We ran DFT (PBEsol) on RbNaO in P4/nmm (at 1.5 GPa) and found that its atomic volume is 20.7 Å3/atom.

We ran PET-OMat-S (machine-learned potential) on monoclinic CuVI2F in P2/m, #10 and found that its maximum zone-centre vibrational frequency of the computational cell is 344.0 1/cm.